Computed values

When an O atom (bonded to 1 In and 2 Ga; 2.44 Å from the defect) at interstitial H (charge -1; as H on metal; nearest metals Ga at 1.7 Å, Ga at 1.8 Å, Ga at 2.7 Å, Ga at 3.2 Å and Ga at 3.2 Å) in amorphous In-Ga oxide (In:Ga = 1:5) is calculated with LAK on r²SCAN geometries (remark: such values missed their lab check; a learned potential made the glass; usually not the lowest form at this charge), the ¹⁷O NMR quadrupolar coupling parameter C_Q is 5.28 MHz. When an O vacancy (charge +1) in a-InGaZnO (In:Ga:Zn = 4:1:1) is calculated with r²SCAN (remark: not checked against measurements; a learned potential made the glass; such forms are almost never the stable ones; most sites may ionize in a larger cell; some sites aren't minima in HSE06), the average overall EPR linewidth (standard deviation) from In, Ga and H hyperfine interactions for 12 sites is 232.6 mT, the SD of the complete ESR hyperfine pattern from In, Ga and H (minimum of 12 sites) is 46.1 mT, the total In, Ga and H hyperfine broadening of the ESR signal (1σ), highest of 12 sites is 637.1 mT and the 1σ spread among 12 sites in the standard deviation of the whole electron spin resonance pattern due to indium, gallium and hydrogen hyperfine splittings is 160.2 mT. We ran r²SCAN on HSE06 geometries on B on Al's site next to Ga on Al's site in wurtzite AlN (P63mc) (charge +1, spin 1/2, about C1 symmetry, nucleus: N with 3 Al at 1.88 to 1.90 Å, with the most spin) (remark: in a test radical the isotropic part was over 25% off the all-electron value) and found that its isotropic hyperfine parameter A_iso of ¹⁴N is 47.0 MHz and its ¹⁴N anisotropic hyperfine constant b (A∥ = a + 2b) is 36.4 MHz. When an O atom (bonded to 2 In and 2 Zn; 3.60 Å from the defect) at interstitial H (charge +1; as a hydroxyl; nearest metals Ga at 2.6 Å, In at 2.7 Å, In at 2.8 Å, In at 2.9 Å and Zn at 3.3 Å) in a-InGaZnO (In:Ga:Zn = 5:1:6) is calculated with LAK on r²SCAN geometries (remark: such values missed their lab check; a learned potential made the glass; the sign means little, as η is near 1), the ¹⁷O NMR quadrupolar coupling parameter C_Q is -2.58 MHz.